Q: What does r2SCAN give for ordered NiSn0.5Si0.5 in Pbcm?
A: The net magnetic moment is 0.00 μB per atom.

Q: What does r2SCAN give for Al2CS in I-42d?
A: The net magnetic moment is 0.00 μB per atom.

Task: estimate the r2SCAN+U result for Sr2CrNbO6 in Fm-3m.
Answer: net magnetic moment 0.00 μB per atom

Q: What does r2SCAN give for SrMg2O3 in Immm?
A: The net magnetic moment is 0.00 μB per atom.

Task: estimate the r2SCAN result for VGe2 in P6_222.
Answer: net magnetic moment 0.14 μB per atom

Q: What does r2SCAN+rVV10 give for half-Heusler TaRuSb?
A: The net magnetic moment is 0.00 μB per atom.

Q: What does r2SCAN give for C-type Tm2O3 (remark: 4f moments left out)?
A: The net magnetic moment is 0.00 μB per atom.

Task: estimate the r2SCAN+rVV10 result for Ni3IrTe8 in C2/m.
Answer: net magnetic moment 0.00 μB per atom

Task: estimate the r2SCAN+U result for V4O7F5 in P1.
Answer: net magnetic moment 0.00 μB per atom

Q: What does r2SCAN give for AgAlTeSe in Cc?
A: The net magnetic moment is 0.00 μB per atom.

Task: estimate the r2SCAN result for Au7CdAl2 in I4/mmm.
Answer: net magnetic moment 0.00 μB per atom

Q: What does r2SCAN give for LiY6S8 in Fm-3m?
A: The net magnetic moment is 0.00 μB per atom.

Q: What does r2SCAN+rVV10 give for ScBr2Cl in C2/m?
A: The net magnetic moment is 0.00 μB per atom.

Q: What does HSE06 give for CdAlSbTe in R3m?
A: The net magnetic moment is 0.00 μB per atom.

Task: estimate the PBEsol result for Mn2FeAl3 in P4/mmm.
Answer: net magnetic moment 0.00 μB per atom

Task: estimate the r2SCAN+U result for SrMn4O8 in C2/m (remark: the magnetic order is undecided).
Answer: net magnetic moment 1.08 μB per atom

Q: What does HSE06 give for dreyerite (BiVO4)?
A: The net magnetic moment is 0.00 μB per atom.

Task: estimate the r2SCANh result for Zn3N2 in Ia-3.
Answer: net magnetic moment 0.00 μB per atom

Q: What does r2SCAN give for LaCo2Ge2 in I4/mmm?
A: The net magnetic moment is 0.00 μB per atom.

Q: What does r2SCAN give for Co5B16 in Pmma?
A: The net magnetic moment is 0.00 μB per atom.

Q: What does r2SCAN give for ZrSi2O6 in C2/c?
A: The net magnetic moment is 0.00 μB per atom.

Q: What does r2SCAN give for Ba2HBr2F in P4/nmm?
A: The net magnetic moment is 0.00 μB per atom.

Task: estimate the optB86b-vdW result for In2GeSe4 in C2/c.
Answer: net magnetic moment 0.00 μB per atom

Task: estimate the r2SCAN+rVV10 result for ZnAl2Se2S2 in C2.
Answer: net magnetic moment 0.00 μB per atom

Q: What does r2SCAN+rVV10 give for NaSrBr3 in R-3?
A: The net magnetic moment is 0.00 μB per atom.

Task: estimate the r2SCAN result for Ca4Fe9O17 in C2 (remark: the magnetic order is undecided).
Answer: net magnetic moment 0.47 μB per atom

Q: What does r2SCAN give for Mg2GaSbN4 in Pmn21?
A: The net magnetic moment is 0.00 μB per atom.

Task: estimate the r2SCAN result for TiAl2 in I41/amd.
Answer: net magnetic moment 0.00 μB per atom

Q: What does HSE06 give for Sc2VO5 in P1 (remark: the magnetic order is undecided)?
A: The net magnetic moment is 0.12 μB per atom.

Q: What does r2SCAN give for Zr2Ir3Si5 in Ibam?
A: The net magnetic moment is 0.00 μB per atom.

Q: What does r2SCAN give for ZnNi2O3(O2) in C2/m (remark: the magnetic order is undecided)?
A: The net magnetic moment is 0.25 μB per atom.

Task: estimate the r2SCAN+U result for Sr2CrO5 in C2/m.
Answer: net magnetic moment 0.00 μB per atom